## α-quartz SiO2(0001) with 9.7 F per nm², etch step (*O)SiF3 + F(g) → *O• + SiF4(g) (F• breaking the last Si-O back bond, from the Si side; once the site has reacted with 1 HF), 1.44 nm² cell
HSE06-D3(BJ)//r2SCAN+rVV10 results
remark: not checked against measurements
adsorption energy before reaction (negative if bound): -0.01 eV
reaction energy (from the separated reactants to the separated products): -0.50 eV
reaction energy (from the separated reactants to the adsorbed products, before desorption): -0.89 eV
desorption energy of the gaseous product: 0.38 eV